DFT results

amorphous Ru$_{46}$W$_{28}$N$_{26}$ (a-Ru$_{46}$W$_{28}$N$_{26}$), ISPIN = 1 by r2SCAN (remark: not checked against measurements; a learned potential made the glass; rough, from one cell) => bulk modulus 260 GPa